Computed values

| crystal | theory | remark | result |
|---|---|---|---|
| Co₇₁Ta₆B₂₃ metallic glass (at.%) | r2SCAN | a learned potential made the glass | harmonic heat capacity (100 K) 0.198 J/(g K); harmonic heat capacity (150 K) 0.280 J/(g K); harmonic heat capacity (200 K) 0.330 J/(g K); harmonic heat capacity (250 K) 0.363 J/(g K); harmonic heat capacity (300 K) 0.385 J/(g K); harmonic heat capacity (400 K) 0.410 J/(g K) |
| a-(ZnO)₀.₇₇₃(Ga₂O₃)₀.₂₂₇ | r2SCAN+rVV10 | a learned potential made the glass | harmonic heat capacity (500 K) 0.573 J/(g K); harmonic heat capacity (600 K) 0.590 J/(g K) |
| a-Ge₁₀Se₅₇S₃₃ (at.%) | r2SCAN+rVV10 | a learned potential made the glass | harmonic heat capacity (500 K) 0.385 J/(g K); harmonic heat capacity (600 K) 0.388 J/(g K) |
| a-(In₂O₃)₀.₂₆₆(SnO₂)₀.₃₄₂(GeO₂)₀.₂₂₈(SiO₂)₀.₁₆₅ | r2SCAN+rVV10 | a learned potential made the glass | harmonic heat capacity (500 K) 0.485 J/(g K); harmonic heat capacity (600 K) 0.503 J/(g K) |
| a-(In₂O₃)₀.₅₇₅(SiO₂)₀.₂₂(WO₃)₀.₂₀₅ | r2SCAN+rVV10 | a learned potential made the glass | harmonic heat capacity (500 K) 0.436 J/(g K); harmonic heat capacity (600 K) 0.451 J/(g K) |
| Co₅₅Fe₂₁Zr₁₄B₁₀ metallic glass (at.%) | r2SCAN | a learned potential made the glass | harmonic heat capacity (100 K) 0.226 J/(g K); harmonic heat capacity (150 K) 0.304 J/(g K); harmonic heat capacity (200 K) 0.346 J/(g K); harmonic heat capacity (250 K) 0.371 J/(g K); harmonic heat capacity (300 K) 0.387 J/(g K); harmonic heat capacity (400 K) 0.404 J/(g K) |
| a-(SiO₂)₀.₈₀₂(La₂O₃)₀.₁₁₄(Al₂O₃)₀.₀₈₄ | r2SCAN+rVV10 | a learned potential made the glass | harmonic heat capacity (100 K) 0.226 J/(g K); harmonic heat capacity (150 K) 0.339 J/(g K); harmonic heat capacity (200 K) 0.432 J/(g K); harmonic heat capacity (250 K) 0.509 J/(g K); harmonic heat capacity (300 K) 0.572 J/(g K); harmonic heat capacity (400 K) 0.666 J/(g K) |
| a-(Al₂O₃)₀.₄₃₇(SiO₂)₀.₄₁₃(B₂O₃)₀.₁₅₁ | r2SCAN+rVV10 | a learned potential made the glass | harmonic heat capacity (500 K) 1.03 J/(g K); harmonic heat capacity (600 K) 1.10 J/(g K) |
| a-(Ga₂O₃)₀.₃₉₄(ZnO)₀.₄₂₅(In₂O₃)₀.₁₈₁ | r2SCAN+rVV10 | a learned potential made the glass | harmonic heat capacity (500 K) 0.526 J/(g K); harmonic heat capacity (600 K) 0.543 J/(g K) |
| a-(ZnO)₀.₅(SiO₂)₀.₃(WO₃)₀.₂ | r2SCAN+rVV10 | a learned potential made the glass | harmonic heat capacity (100 K) 0.208 J/(g K); harmonic heat capacity (150 K) 0.294 J/(g K); harmonic heat capacity (200 K) 0.361 J/(g K); harmonic heat capacity (250 K) 0.412 J/(g K); harmonic heat capacity (300 K) 0.453 J/(g K); harmonic heat capacity (400 K) 0.511 J/(g K) |
| a-Al₁₆.₆₇P₁₆.₆₇O₆₆.₆₇ (at.%) | r2SCAN+rVV10 | a learned potential made the glass | harmonic heat capacity (100 K) 0.267 J/(g K); harmonic heat capacity (150 K) 0.417 J/(g K); harmonic heat capacity (200 K) 0.546 J/(g K); harmonic heat capacity (250 K) 0.653 J/(g K); harmonic heat capacity (300 K) 0.742 J/(g K); harmonic heat capacity (400 K) 0.876 J/(g K) |
| a-As₄₉Se₅₁ (at.%) | r2SCAN+rVV10 | a learned potential made the glass | harmonic heat capacity (100 K) 0.224 J/(g K); harmonic heat capacity (150 K) 0.269 J/(g K); harmonic heat capacity (200 K) 0.290 J/(g K); harmonic heat capacity (250 K) 0.301 J/(g K); harmonic heat capacity (300 K) 0.308 J/(g K); harmonic heat capacity (400 K) 0.315 J/(g K) |
| a-(HfO₂)₀.₅₅(SiO₂)₀.₄₅ | r2SCAN+rVV10 | a learned potential made the glass | harmonic heat capacity (500 K) 0.441 J/(g K); harmonic heat capacity (600 K) 0.462 J/(g K) |
| amorphous 66.7HfO2·11.1Al2O3·22.2ZrO2 | r2SCAN+rVV10 | a learned potential made the glass | harmonic heat capacity (500 K) 0.397 J/(g K); harmonic heat capacity (600 K) 0.411 J/(g K) |
| a-(Ta₂O₅)₀.₆₃(La₂O₃)₀.₃₇ | r2SCAN+rVV10 | a learned potential made the glass | harmonic heat capacity (500 K) 0.350 J/(g K); harmonic heat capacity (600 K) 0.361 J/(g K) |
| amorphous As33Ge32Se35 | r2SCAN+rVV10 | a learned potential made the glass | harmonic heat capacity (500 K) 0.323 J/(g K); harmonic heat capacity (600 K) 0.325 J/(g K) |
| a-Ge₂₇Se₇₃ (at.%) | r2SCAN+rVV10 | a learned potential made the glass | harmonic heat capacity (100 K) 0.215 J/(g K); harmonic heat capacity (150 K) 0.260 J/(g K); harmonic heat capacity (200 K) 0.284 J/(g K); harmonic heat capacity (250 K) 0.296 J/(g K); harmonic heat capacity (300 K) 0.304 J/(g K); harmonic heat capacity (400 K) 0.312 J/(g K) |
| a-(ZnO)₀.₅₂₉(In₂O₃)₀.₁₄₉(SiO₂)₀.₁₇₂(MgO)₀.₁₄₉ | r2SCAN+rVV10 | a learned potential made the glass | harmonic heat capacity (500 K) 0.575 J/(g K); harmonic heat capacity (600 K) 0.594 J/(g K) |
| a-(SiO₂)₀.₅₈₃(MgO)₀.₃₇₅(Al₂O₃)₀.₀₄₂ | r2SCAN+rVV10 | a learned potential made the glass | harmonic heat capacity (500 K) 1.01 J/(g K); harmonic heat capacity (600 K) 1.07 J/(g K) |
| a-SiLaAlON (27.8 at.% Si, 7.9 at.% La, 5.8 at.% Al, 23.4 at.% O and 35.1 at.% N) | r2SCAN+rVV10 | a learned potential made the glass | harmonic heat capacity (100 K) 0.178 J/(g K); harmonic heat capacity (150 K) 0.288 J/(g K); harmonic heat capacity (200 K) 0.384 J/(g K); harmonic heat capacity (250 K) 0.465 J/(g K); harmonic heat capacity (300 K) 0.532 J/(g K); harmonic heat capacity (400 K) 0.630 J/(g K) |
| a-Y₀.₃₉Hf₀.₃₈La₀.₂₃O₀.₇₅₉N₀.₆₂₁ | r2SCAN+rVV10 | a learned potential made the glass | harmonic heat capacity (500 K) 0.350 J/(g K); harmonic heat capacity (600 K) 0.359 J/(g K) |
| a-Si₄₆Se₅₄ (at.%) | r2SCAN+rVV10 | a learned potential made the glass | harmonic heat capacity (100 K) 0.232 J/(g K); harmonic heat capacity (150 K) 0.299 J/(g K); harmonic heat capacity (200 K) 0.344 J/(g K); harmonic heat capacity (250 K) 0.373 J/(g K); harmonic heat capacity (300 K) 0.392 J/(g K); harmonic heat capacity (400 K) 0.415 J/(g K) |
| a-Ba₀.₃₉Al₀.₃₃Si₀.₁₈B₀.₁O₀.₇₈₇N₀.₄₀₅ | r2SCAN+rVV10 | a learned potential made the glass | harmonic heat capacity (500 K) 0.533 J/(g K); harmonic heat capacity (600 K) 0.557 J/(g K) |
| Fe₄₀Co₂₅B₃₅ metallic glass (at.%) | r2SCAN | a learned potential made the glass | harmonic heat capacity (500 K) 0.559 J/(g K); harmonic heat capacity (600 K) 0.574 J/(g K) |